Simulation summary

Calculations on AlBaFS₂ in P4/mmm with PBEsol yield a density of 4.389 g/cm³, a mean distance to the nearest neighbour of 2.395 Å, a lattice constant a of 4.841 Å, a lattice constant c of 3.993 Å and a mean distance from the Ba site to its 22 nearest neighbours of 3.568 Å. With rVV10, we obtain for Cd₃Cu₂MgO₆ in P4mm a density of 5.732 g/cm³, a mean distance to the nearest neighbour of 2.117 Å, a lattice constant a of 4.067 Å, a lattice constant c of 10.24 Å and a mean distance from the Cu site to its 4 nearest neighbours of 2.043 Å. With PBE, we obtain for Cr₂HfN₄Zr in P2/m a density of 8.659 g/cm³, a mean distance to the nearest neighbour of 2.149 Å, a lattice constant a of 5.104 Å, a lattice constant b of 3.159 Å, a lattice constant c of 5.474 Å and a β of the conventional cell of 111.0 °. Calculations on zinc-blende GaN in F-43m (+1.2% biaxial strain in the (110) plane) with PBEsol yield a density of 6.011 g/cm³, a mean distance to the nearest neighbour of 1.953 Å, a shortest distance from Ga to its first shell of neighbours of 1.953 Å, a longest distance from Ga to its first shell of neighbours of 1.964 Å and a strain normal to the (110) plane of -0.635 %. When unstrained GaN (zincblende, F-43m) is measured, the density is 6.08 g/cm³. With PBE+D3(BJ), we obtain for CdO₂Sn in P4/nmm a density of 6.742 g/cm³, a mean distance to the nearest neighbour of 2.232 Å, a lattice constant a of 4.043 Å, a lattice constant c of 7.930 Å and a mean distance from the Cd site to its 4 nearest neighbours of 2.213 Å. Calculations on B₄CeIr₆Y in P6/mmm with PBEsol yield a density of 14.83 g/cm³, a mean distance to the nearest neighbour of 2.367 Å, a lattice constant a of 5.396 Å, a lattice constant c of 6.330 Å and a mean distance from the Ir site to its 4 nearest neighbours of 2.221 Å. With PBEsol, we obtain for As₈OsRu₃ in C2/m a density of 9.104 g/cm³, a mean distance to the nearest neighbour of 2.435 Å, a lattice constant a of 10.85 Å, a lattice constant b of 5.953 Å, a lattice constant c of 6.172 Å and a β of the conventional cell of 90.04 °. With PBEsol, we obtain for CoK₂Se₂ in Ibam (AFM stacking of FM (001) layers) a density of 3.568 g/cm³ and a mean distance to the nearest neighbour of 2.746 Å.